- pristine Ru(0001), reaction Ru(tmm)(CO)3 → Ru(tmm)(CO)2* + CO* (Ru(tmm)(CO)3 = tricarbonyl(trimethylenemethane)ruthenium) at a full inhibitor layer of benzenethiol (bound by PhSH → C6H5* + S* + ½ H2; 1.9 per nm²), less one molecule per cell,, lateral cell area: 1.57 nm²: rev-vdW-DF2//r2SCAN+rVV10 (remark: not checked against measurements) energy change of reaction from isolated reactants to adsorbed products -3.49 eV